First-principles data

Formula & Case & Method & Remark & Total cross section for ionization by electron impact at 50 eV [Å²] & Total cross section for ionization by electron impact at 70 eV [Å²] & Total cross section for ionization by electron impact at 100 eV [Å²] & Total cross section for ionization by electron impact at 200 eV [Å²] & Total cross section for ionization by electron impact at 500 eV [Å²] & Total cross section for ionization by electron impact at 1000 eV [Å²] \\
\hline
gaseous MoCpH2 & name: (cyclopentadienyl)dihydridomolybdenum & binary-encounter-Bethe (BEB) theory on Hartree-Fock orbitals with an ωB97M-V threshold & not checked against measurements; Hartree-Fock's electronic state may differ from DFT's & 15.5 & 16.2 & 15.7 & 12.4 & 7.26 & 4.40 \\
gaseous SiEt3 & name: triethylsilicon & binary-encounter-Bethe (BEB) theory on Hartree-Fock orbitals with an ωB97M-V threshold & not checked against measurements & 19.3 & 20.2 & 19.4 & 15.1 & 8.70 & 5.23 \\
gaseous MoCp2Br2 & name: dibromobis(cyclopentadienyl)molybdenum & binary-encounter-Bethe (BEB) theory on Hartree-Fock orbitals with an ωB97M-V threshold & not checked against measurements; Hartree-Fock's electronic state may differ from DFT's & 33.5 & 34.7 & 33.3 & 25.9 & 15.0 & 9.03 \\
gaseous AlH(NH2) & name: amidohydridoaluminium & binary-encounter-Bethe (BEB) theory on Hartree-Fock orbitals with an ωB97M-V threshold & not checked against measurements & 6.43 & 6.45 & 6.01 & 4.51 & 2.55 & 1.52 \\